crystal; space group; system; functional; result
Sc4AuGa3; P4/mmm; (110) surface, 7.1 Å film; r2SCAN; "mean nearest-neighbour distance 2.867 Å; film thickness measured between the outermost atomic centers 5.127 Å; smallest interatomic separation 2.753 Å"
Al1 Fr1 Po2(001); #15; 12.3 Å film; HSE06; "mean nearest-neighbour distance 3.000 Å; film thickness measured between the outermost atomic centers 11.15 Å; smallest interatomic separation 2.530 Å"
O1 Sc3(112̄0); #182; 8.4 Å film; r2SCAN; "mean nearest-neighbour distance 2.153 Å; film thickness measured between the outermost atomic centers 7.206 Å; smallest interatomic separation 2.040 Å"
Ge1 Mg1 Mn1(100); #129; 9.6 Å film; PBEsol; "mean nearest-neighbour distance 2.530 Å; film thickness measured between the outermost atomic centers 7.921 Å; smallest interatomic separation 2.395 Å"
Cu1 Sc1 Se2; -; (110)-oriented slab, about 11 Å thick (on the ordered crystal's own axes), with Te for the outermost Se; PBEsol; "mean nearest-neighbour distance 2.437 Å; geometric thickness (center to center of the outermost atoms) 10.93 Å; distance from a substituted site to the nearest host atom in the film 2.507 Å"
Al4 Cu1 Pt1(100); #12; 13.4 Å film; r2SCAN; "mean nearest-neighbour distance 2.480 Å; film thickness measured between the outermost atomic centers 11.34 Å; smallest interatomic separation 2.431 Å"
SrTiF6; -; (110) film, about 9 Å thick (on the ordered crystal's own axes), with Br for the outermost F; PBEsol; "mean nearest-neighbour distance 2.036 Å; geometric thickness (center to center of the outermost atoms) 9.809 Å; distance from a substituted site to the nearest host atom in the film 2.421 Å"
NbCuTe2; P21/m; (001) surface, 6.9 Å film; r2SCAN; "mean nearest-neighbour distance 2.551 Å; film thickness measured between the outermost atomic centers 5.050 Å; smallest interatomic separation 2.490 Å"